Within rev-vdW-DF2, the reaction CH3CHCH2* → CH3CHCH* + H* on Ru(10-15) is found to have a TS C···H distance (bond cleavage) of 1.68 Å, an abs(ν_imag) at the TS, rigid slab of 813 cm^-1, a Bader charge on the adsorbate in the transition state (net) of -0.32 e and a ZPE difference between transition state and initial state of -0.13 eV.
the decomposition of surface-bound CH3NC(CH3)NCH2 to surface-bound CH3NC(CH3)NCH and hydrogen adatom on Rh(111) was studied in rev-vdW-DF2, where its TS C···H distance (bond cleavage) equals 1.49 Å, its abs(ν_imag) at the TS, rigid slab equals 774 cm^-1, its Bader charge on the adsorbate in the transition state (net) equals -0.31 e and its ZPE difference between transition state and initial state equals -0.14 eV.
Within rev-vdW-DF2, the reaction Mo(C6H6)2* + O* → Mo(cyclo[CCHCHCHCHCH])(C6H6)* + OH* on Mo(110) precovered with 4.6 O per nm² (1.75 nm² of surface per periodic cell) is found to have a TS C···H distance (bond cleavage) of 1.52 Å, a H-O bond length in the transition state (forming bond) of 1.19 Å, an abs(ν_imag) at the TS, rigid slab of 1241 cm^-1, a Bader charge on the adsorbate in the transition state (net) of -1.45 e and a ZPE difference between transition state and initial state of -0.12 eV.
the decomposition of surface-bound CH2C(CH2)OH to surface-bound CH2C(CH)OH and hydrogen adatom on Ir(111) was studied in rev-vdW-DF2, where its TS C···H distance (bond cleavage) equals 1.44 Å, its abs(ν_imag) at the TS, rigid slab equals 715 cm^-1, its Bader charge on the adsorbate in the transition state (net) equals -0.12 e and its ZPE difference between transition state and initial state equals -0.16 eV.